| Formula | Case | Method | Remark | Average Bader charge of surface H2O not bonded to any cation [e] | Mean H2O–cation bond distance for surface H2O with 1 cation neighbour [Å] | Average Bader charge of surface H2O bonded to 1 cation [e] |
|---|---|---|---|---|---|---|
| isolated slab with 8 metal-atom layers built from bulk P42/nmc HfO2 in the (100) orientation | orientation given for a 3.6 × 3.6 × 5.2 Å bulk cell, each surface carrying 3 adsorbed H2O per 37 Å² | r²SCAN+rVV10 | not checked against measurements; it may have no barrier to the lower form; only metastable | 0.00 | 2.24 | 0.01 |